First-principles data

[HSE06] interstitial hydrogen in amorphous indium gallium zinc oxide (In:Ga:Zn = 1:4:1), 174-atom supercell, sample 7, EF at the CBM, referenced to ½H2 (remark: a learned potential made the glass; the activation energy is too high, to judge by measurements): lowest formation energy plus long-range migration barrier (charge +1) = 0.62 eV
[B2GP-PLYP-D3(BJ)//ωB97X-D3(BJ)] gas-phase dissociative electron attachment e⁻ + B(allyl)Me2 → BMe2 + allyl⁻ (remark: not checked against measurements): thermochemical threshold energy at 0 K = 3.21 eV
[HISS] H_i defect in amorphous In-Ga oxide, cation ratio In:Ga = 1:5 (remark: a learned potential made the glass; not checked against measurements; some of its traps are shallow in r2SCAN, and may ionise in a larger cell): standard deviation over sites of the transition level (+1/-1) = 0.23 eV, standard deviation over sites of the transition level (+1/-1, after any downhill hop at each charge) = 0.26 eV
[scalar-relativistic MP2] an isolated pair of neutral B and Xe atoms, lowest electronic state found, head-on collision, by centre-of-mass energy (remark: not checked against measurements): distance of closest approach (at 3000 eV) = 0.2592 Å
[r2SCAN+rVV10 on rescaled rev-vdW-DF2 geometries] I-doped Rh(100) (one substitutional I in the topmost layer), I displaced from the lattice site after relaxation (remark: the same calculation in rev-vdW-DF2 missed its lab check on pure metals; metastable, as the impurity lies lower away from the site): substitution energy (I taken from gaseous HI minus ½ H2, Rh returned to solid Rh) = -1.96 eV, segregation energy (from the like site 3.7 Å deep, negative if this site is favored) = -4.40 eV
[DD-r2SCAN] C (space group Fd-3m), Al on C's site next to a vacancy of C, in its lowest form at each charge: transition level above valence band (-1/-2) = 2.97 eV, pressure coefficient of the transition level's height above the valence band (-1/-2) = 1 meV/GPa, pressure coefficient of the transition level's depth below the conduction band (-1/-2) = 5 meV/GPa
[scalar-relativistic ωB97M-V] Cd + Cd system (two neutral atoms in free space), different orbitals for different spins, lowest state found (remark: unlike r2SCAN's): net number of unpaired spins (0.6 Å apart) = 2
[optB88-vdW//rev-vdW-DF2] Ta(CH3)Cl2_ads → Ta(CH3)Cl_ads + Cl_ads on silicon-terminated TaSi2(10-12) (remark: the same calculation in rev-vdW-DF2 missed its lab check; the surface itself rearranges): activation barrier from the adsorbed reactant = 0.48 eV
[HSE06] bixbyite indium oxide (space group Ia-3), In monovacancy paired with Sn on the In site, charge -1, spin 1/2, on the In site with 6 O at a mean 2.18 Å and the In site with 6 O at a mean 2.19 Å, about C1 symmetry, nucleus: Sn with 6 O at 1.99 to 2.15 Å, part of the defect, 5.36 Å from the atom with the most spin (remark: this charge is never the stable one; the isotropic part lacks core polarization): isotropic ¹¹⁹Sn hyperfine coupling a = 0.91 MHz, axial ¹¹⁹Sn hyperfine coupling b (A∥ = a + 2b) = -0.21 MHz
[HSE06] β-silicon nitride, Hg on the Si site, total magnetization (μB): 1 for q = -1, 0 for q = -2 (remark: such barriers missed their lab check, and real ones can be far lower): Marcus capture barrier (hole capture at charge -2) = 0.44 eV
[r2SCAN-D4/SMD//B3LYP-D4] aqueous oxidation of the Si-Si bond of SiH3-SiH3 (a cluster model of silicon) by H2O2 with HCl, 3 extra explicit H2O, preassociated etchant at 1 mol/L, concerted oxidation (remark: this method missed its lab check): Gibbs energy barrier at 25 °C (largest rise from the reactants or any minimum reached first) = 87.8 kJ/mol, log10 of the Eyring rate per bond in s⁻¹ (25 °C, 1 mol/L of preassociated etchant) = -2.6
[r2SCAN+rVV10] polar orthorhombic (Pca21) HfO2 with Al on 6.25% of the cation sites and compensating vacancies on 1.56% of the O sites, (111) film at -2% biaxial strain, one quasi-random Hf30Al2O63 cell (remark: the polar phase is strongly distorted): density = 10.222 g/cm³, effective polar phonon frequency = 274 cm-1
[ωB97M-V//ωB97X-D3(BJ)] gas-phase dissociation TaCl4(NSi2H6)⁻ → TaCl3(NSi2H6)⁻ (rearranged) + Cl (remark: not checked against measurements): dissociation energy at 0 K = 4.26 eV
[r2SCAN] AlN (aluminum nitride) (space group P63mc), C on Al's site at the I2 stacking fault on (0001), in the q = +1 charge state (remark: not checked against measurements): segregation energy (on the site nearest the fault plane, negative if bound, from the side of the polar fault on which the guest's energy is lower) = 0.407 eV, segregation energy (on the lowest site near the fault, negative if bound, from the side of the polar fault on which the guest's energy is lower) = 0.013 eV
[harmonic transition-state theory on RPBE//rev-vdW-DF2] reaction between surface-bound PtF6 and SiH3 yielding PtF5 and SiH3F adsorbates on the Si-terminated (011) face of PtSi (axes chosen so that b < a < c) (remark: no saddle, as the path falls straight to the products; further bonds break past the saddle): log10 of the forward rate constant in s⁻¹ (200 °C, per site at unit coverages) = 4.7, log10 of the forward rate constant in s⁻¹ (300 °C, per site at unit coverages) = 5.9, log10 of the forward rate constant in s⁻¹ (400 °C, per site at unit coverages) = 6.8, log10 of the backward rate constant in s⁻¹ (300 °C, per site at unit coverages) = -3.9
[PBEsol (partly with r2SCAN force constants) + T-matrix and Boltzmann transport] 4H-silicon carbide, Nb on the C site, 4H, C(k) site, charge state +2, 1 unpaired electron, off-center Nb, free-carrier scattering neglected, defect concentration 1×10²⁰ cm⁻³, directionally averaged (remark: the same calculation in r2SCAN missed its lab check on dopants that give free carriers; the defect's scattering is probably a little low; leaves out scattering by the defect's spin or reorientation; from a small supercell, whose images affect the defect strongly): reduction of the lattice thermal conductivity at 300 K = 71 %, added thermal resistivity at 300 K = 5.7 m K/kW
[rev-vdW-DF2] bare (001) surface of the monoclinic polymorph of HfO2, ordered monolayer of the phosphonic acid C11H25O3P (R-PO(OH)2 → RPO3H* + H*, R = undecyl, H* on a surface anion) (remark: not checked against measurements; a small difference, which magnifies errors; at one density or more, includes a rearrangement of the surface; at one density or more, protons moved, so the layer isn't quite the equation's product): reaction energy per added molecule (on going from 2.53 to 3.79 per nm², negative if favourable) = -3.7 eV
[ωB97M-V//ωB97X-D3(BJ)] the gas-phase dissociative electron attachment e⁻ + VI4 → VI3 + I⁻ (remark: not checked against measurements; unsure, as CCSD(T) disagrees): thermochemical threshold energy at 0 K = -1.54 eV
[PBEsol ΔSCF on r2SCAN+rVV10 geometries] F/Si(100)-(2×1) (1 ML, one F per dimer atom), O atom (in C7H5CoO2; bonded to C, and to Si of the surface) of reacted CoCp(CO)2 (inserted into a surface Si-Si bond), at a coverage of 0.85/nm² (remark: not checked against measurements; other products may be lower): core-level O 1s binding-energy shift (relative to O bonded to C in gaseous CoCp(CO)2) = -0.93 eV
[HSE06 on r2SCAN geometries] extra ruthenium atom in porous organosilicate glass (SiCOH) with a 2:3 methyl-to-Si ratio, charge q = -1, EF − E_VBM = Eg/2, mean of the per-cell minimum-energy sites (remark: not checked against measurements; the glass is a bond-switching model): solution energy (against a free Ru atom) = 0.69 eV
[optB88-vdW//rev-vdW-DF2] reaction Ir(CH2CHCH2)3* + O* → Ir(CH2CHCH2)2(CH2CCH2)* + OH* on the Ir(211) surface (remark: the same calculation in rev-vdW-DF2 missed its lab check; a much lower path may exist): activation barrier from the separately adsorbed reactants = 2.49 eV
[rev-vdW-DF2] N,N'-dimethylacetamidinate (Me-amd) dissociation Al(Me-amd)(CH3)2* → Al(CH3)2* + Me-amd* on Al/Ir-terminated IrAl(110), Me-amd: N,N'-dimethylacetamidinate (remark: this method missed its lab check): activation barrier from the adsorbed reactant = 0.17 eV, energy of the transition state relative to the gas-phase reactant = -1.81 eV
[scalar-relativistic Hartree-Fock] single gas-phase pair of neutral Mg and Ni atoms, different orbitals for different spins, lowest state found (remark: unlike r2SCAN's): net number of unpaired spins (1.6 Å apart) = 2
[r2SCAN] bcc Mo Σ3[1-10](441)/(225) ATGB (remark: this method missed its lab check): grain boundary energy = 1.892 J/m², excess volume per area = 0.24 Å